Task: estimate the r²SCAN+rVV10 result for interstitial Ag in GaAlSb2 in P-4m2 (an ordered alloy) (remark: the guest may have taken a host atom's site).
Answer: QTAIM charge of the Ag atom with the defect in the -1 charge state -0.17 e